Simulation summary

| Compound | Space group | System | Theory | Remark | Result |
|---|---|---|---|---|---|
| NaMn3O6 | C2/m | - | r2SCAN meta-GGA | doubtful: the run may have ended in a false, metastable or unconverged electronic or spin state | theoretical widest band gap in the vicinity of the Fermi level 1.887 eV; theoretical occupied-unoccupied gap 0.000 eV |
| Zn₃Se₂Te | I4̄m2, No. 119 | - | GGA-PBEsol | - | B_0 59 GPa |
| Ga8AsSb7 | Amm2 | neutral As-on-Sb antisite (site 1 of 4), 32-atom cell, from the pure elements | GGA-PBEsol | - | defect formation enthalpy ΔH_f -0.2 eV |
| Y5Pd4Ga | P4/mmm | (110) surface, 9.8 Å film | HSE06 hybrid DFT | doubtful: it includes the strain energy of another functional's geometry | γ_surf 1.1 J m⁻² |
| Hf₅CN₄(100) | C2/m, No. 12 | 9.2 Å film | r2SCAN meta-GGA | - | γ_surf 2.6 J m⁻² |
| HfTi₂GeO₈ | Pm, No. 6 | neutral O vacancy (V(O)) (site 7 of 8), 24-atom cell, from the pure elements | r2SCAN+rVV10 | doubtful: it includes the strain energy of another functional's geometry | defect formation enthalpy ΔH_f 6.2 eV |
| TiPd2 | I4/mmm | Cd substituting for Ti, 1 in 9 | r2SCAN+D3(BJ)-ATM | - | substitution energy 1.2 eV |
| Pt2PdIn4 | - | (10-11) film, about 7 Å thick (on the ordered crystal's own axes), with Al for the outermost In | TM | - | theoretical energy band gap 0.0 eV |
| Hf₂Sn₂S₅Se₃ | P3m1, No. 156 | Al replacing Sn (Al(Sn)) (next to 3 S and 3 Se), 1 in 6 | optB88-vdW | doubtful | total spin moment m_s of the cell 0.159 μB; largest local spin magnetic moment μ_spin 0.029 μB |
| Au₆Ag₅Sn(010) | C2/m, No. 12 | 13.1 Å film | HSE12s | - | DOS within ~0.2 eV of E_F 0.229 states/eV per atom |
| PtTe2 | C2/m | sheet, 1 layer | GAM | - | electron affinity 4.0 eV |
| BaSr₂Pd(001) | Cmcm, No. 63 | 5.2 Å film | WC | - | DOS within ~0.2 eV of E_F 0.955 states/eV per atom |